| compound | space group | system | theory | net spin on all the Hf atoms [electrons] | net spin on all the Mg atoms [electrons] | net spin on all the O atoms [electrons] | net spin on all the W atoms [electrons] |
|---|---|---|---|---|---|---|---|
| monoclinic HfO2 | P2_1/c, #14 | magnesium-tungsten pair (MgHf–WHf), -1 charge state, S = 1/2, symmetry close to C1 | r²SCAN on HSE06 geometries | 0.04 | 0.00 | 0.21 | 0.74 |